Ti2MnFePt4 in No. 65
functional: PBEsol+SOC
density of states within about 0.4 eV of the Fermi level: 0.767 states/eV per atom
largest spin moment on one atom: 3.286 μB
largest orbital moment on one atom, in size: 0.063 μB

La2Sc4InGa5 in No. 139
functional: vdW-DF-cx
density of states within about 0.4 eV of the Fermi level: 0.628 states/eV per atom

Ga2BiSbS4 in No. 3
functional: DFT (LDA)
density of states within about 0.4 eV of the Fermi level: 0.126 states/eV per atom
highest zone-centre vibration of the computed cell: 356.1 cm⁻¹

CrNi2PtN in No. 123
functional: r²SCAN+SOC
density of states within about 0.4 eV of the Fermi level: 0.825 states/eV per atom
largest spin moment on one atom: 2.758 μB
largest orbital moment on one atom, in size: 0.045 μB

HfMoGe in No. 62, +1.5% uniaxial strain along [010]
functional: vdW-DF3-opt2
density of states within about 0.4 eV of the Fermi level: 0.462 states/eV per atom
energy relative to the unstrained cell: 1.421 meV/atom
uniaxial stress, positive in tension: 2.019 GPa

discandium carbide in No. 227, on the lattice of Hf2C
functional: DFT (LDA)
density of states within about 0.4 eV of the Fermi level: 0.796 states/eV per atom

Cd2InBi in No. 123
functional: hybrid DFT (HSE06)
density of states within about 0.4 eV of the Fermi level: 0.397 states/eV per atom
highest zone-centre vibration of the computed cell: 104.3 cm⁻¹

Pt5Ga in P2/m
functional: OFR2
density of states within about 0.4 eV of the Fermi level: 0.797 states/eV per atom

A15 Ti3Ir in Pm-3n
functional: optB88-vdW
density of states within about 0.4 eV of the Fermi level: 1.364 states/eV per atom

Ca4Ir2PdPtZn2 in No. 8
functional: optPBE-vdW
density of states within about 0.4 eV of the Fermi level: 0.370 states/eV per atom
energy of mixing from Ca2IrPdZn and Ca2IrPtZn in the Imm2 structure: 0.348 meV/atom

HfNbRuN3 in No. 149
functional: BEEF-vdW
density of states within about 0.4 eV of the Fermi level: 0.584 states/eV per atom

cobalt disilicide in No. 140
functional: HSE12
density of states within about 0.4 eV of the Fermi level: 0.217 states/eV per atom
highest zone-centre vibration of the computed cell: 451.9 cm⁻¹

CSi5 in No. 12
functional: DFT (LDA)
density of states within about 0.4 eV of the Fermi level: 0.078 states/eV per atom

Ge3C in No. 115
functional: GFN1-xTB (tight binding)
density of states within about 0.4 eV of the Fermi level: 0.098 states/eV per atom
energy of mixing from Ge and C in the Fd-3m structure: 783.0 meV/atom

Zr3PdPt2Zn3In3 in No. 44, at 5 GPa
functional: vdW-DF2
density of states within about 0.4 eV of the Fermi level: 0.415 states/eV per atom

Y3AlO in No. 221
functional: OFR2
density of states within about 0.4 eV of the Fermi level: 0.587 states/eV per atom

Au2Cu in No. 12
functional: vdW-DF-C09
remark: doubtful: it relaxed to a cell whose proportions differ from the given one's by over 8%
density of states within about 0.4 eV of the Fermi level: 0.280 states/eV per atom

In6AsPS4 in C2/m
functional: DFT (r2SCAN)
density of states within about 0.4 eV of the Fermi level: 0.272 states/eV per atom

L11 PdAg
functional: HISS
density of states within about 0.4 eV of the Fermi level: 0.290 states/eV per atom

MnFe3Co2Ni2 in C222
functional: DFT-PBEsol
remark: doubtful
density of states within about 0.4 eV of the Fermi level: 1.259 states/eV per atom
spin polarisation near the Fermi level: -18.97 %
shear modulus (Hill average): 92.63 GPa
Young's modulus (Hill average): 237.2 GPa
highest zone-centre vibration of the computed cell: 308.7 cm⁻¹
largest spin moment on one atom: 2.495 μB

Nb2CN in No. 44
functional: DFT-PBEsol
density of states within about 0.4 eV of the Fermi level: 0.492 states/eV per atom
highest zone-centre vibration of the computed cell: 627.6 cm⁻¹
energy of mixing from NbN and NbC in the P-6m2 structure: -37.87 meV/atom

MoV4 in P-1
functional: SG4
density of states within about 0.4 eV of the Fermi level: 1.330 states/eV per atom

Sr3LaO4 in No. 12
functional: hybrid DFT (HSE06)
density of states within about 0.4 eV of the Fermi level: 0.189 states/eV per atom
highest zone-centre vibration of the computed cell: 377.8 cm⁻¹

W3Zn2CdAl6 in No. 69
functional: HSE12s
density of states within about 0.4 eV of the Fermi level: 0.064 states/eV per atom
highest zone-centre vibration of the computed cell: 399.1 cm⁻¹